compound  space group  theory  average volume per atom [Å3/atom]
Ba2Ca2SbBiS  I4mm  DFT-PBEsol  34.7
Mg3ZnGe2Si2O12  P1  LAK  10.8